DFT results

## initially bare monoclinic HfO2(-111), after adsorbing 5.3 HBr per nm², 1.31 nm² cell
HSE06//r²SCAN+rVV10 results
remark: a rebuilt layer, which a real surface needn't reach
shift of the vacuum level from the unmodified surface (against the potential deep in the slab): 1.37 eV

## HF-adsorbed α-quartz SiO₂(0001) (0.7 molecules/nm², initially bare with Si–O–Si termination), simulation cell with a 1.44 nm² cross-section parallel to the surface
RPBE//r²SCAN+rVV10 results
remark: a rebuilt layer, which a real surface needn't reach
shift of the vacuum level from the unmodified surface (against the potential deep in the slab): -0.02 eV

## rearranged surface-fluorinated rutile TiO₂(110) slab (terminal F_t and bridging F_br) with HF adsorbed at an areal density of 1.7 nm⁻², simulation cell with a 1.15 nm² cross-section parallel to the surface
r²SCAN+rVV10 results
remark: a rebuilt layer, which a real surface needn't reach; sensitive to the slab's thickness
shift of the vacuum level from the unmodified surface (against the potential deep in the slab): -0.44 eV

## a rearranged form of amorphous Si3N4 with F and NH, after replacing 2.6 N per nm² by 3 F each, 1.16 nm² cell
HSE06//r²SCAN+rVV10 results
remark: a rebuilt layer, which a real surface needn't reach; one patch of a glass that a learned potential made
shift of the vacuum level from the unmodified surface (against the potential deep in the slab): 0.45 eV

## initially bare Si(100), with buckled dimers (p(2×2)), after adsorbing 5.1 F per nm², 1.18 nm² cell
RPBE//r²SCAN+rVV10 results
remark: r2SCAN+rVV10 missed its lab check on level shifts
shift of the vacuum level from the unmodified surface (against the potential deep in the slab): 0.89 eV